KN₂Ta [I4̄2d] / r2SCAN shifted to the HSE06 gap / refractive index at 589 nm (E ⊥ c): 2.34 / refractive index along the c axis at 589 nm: 2.37
Cl₅CoTl₃ [I4/mcm] / r2SCAN+U+rVV10 / magnetization M: 0.00 μB/atom